Computed values

Crystal	Symmetry	System	Method	Energy relative to the unstrained structure [meV per atom]	Average in-plane stress (σ_xx + σ_yy)/2 (tensile > 0) [GPa]
ordered Ge0.5Si0.5O2	P321, No. 150	(0001) in-plane biaxial strain of -0.8%	rigid-ion Morse (force field)	0.997	-1.119